Simulation summary

compound  system  theory  remark  Bader charge of Y (ground state) [e]  Bader charge of Y (with the core hole, counting its charge) [e]
pristine bixbyite-type Y2O3(111)  surface Y atom (bonded to 5 O, and to O of the adsorbate; 1.0 Å below the adsorbate-free surface's top heavy atom) beside intact adsorbed MoO2Cl2, coverage 0.52 per nm²  r2SCAN on r2SCAN+rVV10 geometries  partly dissociated, with a bond stretched by over 18%; at best metastable, as a reacted form is lower  2.18  2.50